First-principles data

crystal; case; method; remark; O 1s BE (vs. E_vac of the adsorbate-free surface, one-point calibration to experiment) [eV]; binding energy offset of the oxygen 1s photoemission peak from the substrate's own peak [eV]
dried amorphous SiO2, with strained, exposed Si and 1.4 free OH per nm²; "surface O atom (bonded to Si, and to C of the adsorbate; 1.8 Å below the adsorbate-free surface's top heavy atom) beside reacted C2H4 (inserted into a surface Si-O bond), coverage 0.69 per nm²"; PBEsol ΔSCF on r2SCAN+rVV10 geometries; "its lab check passed, but had no case like this; one small patch, and a learned potential made the glass; the surface is metastable, as it has a lower form; other products may be lower"; 538.04; -0.13